DFT results

PtAu3, (11-20) film, about 7 Å thick ({110} on the underlying cubic axes) by HSE06 → vacuum work function 5.0 eV
Cs₂TeCl₄Br₂(100) surface (I4/mmm), 15.1 Å film by PBEsol → calculated lowest direct bandgap 2.475 eV
SrSbO₃ (C2/m) by r²SCAN (remark: doubtful) → orientationally averaged effective hole mass (harmonic average) 0.822 m_0
Sr₂MgGa₇ (P-4m2), V(Ga)⁰ (site 4 of 5), 30-atom cell, from the pure elements by HSE06 (remark: doubtful: it includes the strain energy of another functional's geometry) → ΔE_f 1.2 eV
Mn₃Pt₅ (P2/m), Hᵢ⁰, 32-atom cell, Mn-rich by PBEsol → ΔE_f 0.3 eV
CoNi₅S₈ (I-4m2), V(S)⁰ (next to 4 Ni), 28-atom cell, from the pure elements by PBEsol → ΔE_f 1.7 eV
niobium subcarbide(11-20) surface (P-3m1), 7.8 Å film by LDA (remark: doubtful: it includes the strain energy of another functional's geometry) → E_surf 3.4 J m-2
CaPt₂GaSi(100) surface (P4/nmm), 8.3 Å film by r²SCAN → vacuum work function 3.9 eV
PdAu₁₄In (Amm2), Hᵢ⁰, 32-atom cell, from the pure elements by HSE06 (remark: doubtful: it includes the strain energy of another functional's geometry) → ΔE_f 0.6 eV
Ge₅Si₂ (Cm), B(Si) (site 3 of 4), 1 in 12 by PET-OMat-S (machine-learned potential) → substitutional energy 1.0 eV
Sc₅In₄Ga(110) surface (P4/mmm), 9.0 Å film by r²SCAN → average nearest-neighbour interatomic distance 3.046 Å, geometric slab thickness excluding atomic radii 6.877 Å, minimum nearest-neighbour distance 2.908 Å
ZrTaSi (P4/nmm), neutral Ta vacancy, 24-atom cell by r²SCAN → electronic density of states near the Fermi level (within about 0.4 eV) 0.526 states/eV per atom
Ag₅Al₇ (P2/m), Si(Al) (next to 7 Ag and 5 Al), 1 in 14 by PBEsol → substitutional energy 0.5 eV
LaAuO₃(100) surface (P2₁/m), 7.6 Å film by PBEsol → calculated lowest direct bandgap 1.645 eV
YAuIn(10-10) surface (P-62m), 6.6 Å film by r²SCAN → vacuum work function 3.5 eV
Sc₄CN (P2/m), V(N)⁰, 24-atom cell by v2-sregTM → electronic density of states near the Fermi level (within about 0.4 eV) 0.837 states/eV per atom
cobalt digermanide, thin film exposing the (100) face, about 7 Å thick, with Pt for the outermost Co by r²SCAN → electronic density of states near the Fermi level (within about 0.2 eV) 0.491 states/eV per atom
Y8Ge3TeSe4 (R-3m), neutral B interstitial, 32-atom cell, from the pure elements by MACE-MPA-0 (machine-learned potential) → ΔE_f 2.0 eV
Y₃Zn₂Al₇ (R-3m), Zn(Al)⁰ (6-fold site), 48-atom cell, from the pure elements by r2SCAN+SOC → ΔE_f 0.0 eV
Na₃AuO₂(100) surface (P4₂/mnm), 9.7 Å film by r2SCAN+D3(BJ)-ATM → CBM depth below vacuum 1.9 eV
WTiSiC₃(11-20) surface (P3m1), 4.7 Å film by HSE06 → calculated lowest direct bandgap 0.280 eV
MgBi2F12 (P-1) by rVV10 (remark: without LO-TO splitting) → highest Γ-point phonon frequency 549 1/cm
CoPt5 (Amm2) by PBEsol → electronic density of states near the Fermi level (within about 0.4 eV) 1.384 states/eV per atom, spin polarization P close to the Fermi level -32.62 %, highest spin moment of any atom 2.135 μB
Ca3Cu (P4/mmm), Sr substituting for Ca (12-fold site), 1 in 24 by r2SCAN+SOC → electronic density of states near the Fermi level (within about 0.4 eV) 0.878 states/eV per atom